Simulation summary

| Formula | Symmetry | Functional | Remark | Alloy formation enthalpy from the P2/m parent compounds ZrTiSe4 and ZrTiS4 [meV atom⁻¹] |
|---|---|---|---|---|
| ZrTiSe2S2 | P2/m | vdW-DF-cx | doubtful: it includes the strain energy of another functional's geometry | -2.897 |